Calculated properties

| crystal | system | method | remark | result |
|---|---|---|---|---|
| splitting of chemisorbed CH3OH into adsorbed CH3O and a hydrogen adatom on Si-terminated NbSi2(10-12) | - | harmonic transition-state theory on RPBE//rev-vdW-DF2 | - | log10 of the forward rate constant in s⁻¹ (200 °C) 7.6; log10 of the forward rate constant in s⁻¹ (300 °C) 8.4; log10 of the forward rate constant in s⁻¹ (400 °C) 9.0; log10 of the backward rate constant in s⁻¹ (300 °C, per site at unit coverages) -1.3; log10 of the reaction probability per collision from the gas (300 °C) -7.6 |
| amorphous indium gallium zinc oxide with an atomic ratio of In:Ga:Zn = 1:3:2 | In atom (with a share of the trapped electrons; neighbours O at 2.23, 2.37, 2.50 and 2.50 Å; nearest metal Zn at 2.98 Å; 2.7 Å from the defect) at interstitial H (charge -1; as a hydroxyl; nearest metals Zn at 2.5 Å, In at 2.7 Å, Ga at 2.8 Å, In at 2.8 Å and In at 3.0 Å) | HSE06 on r2SCAN geometries | such values missed their lab check, which had only other elements; a learned potential made the glass; metals trap two of the electrons, and in HSE06 such forms are almost never as stable as charge +1; includes a lasting rearrangement of the glass | quadrupole coupling C_Q of ¹¹⁵In -279 MHz; field-gradient asymmetry η 0.21 |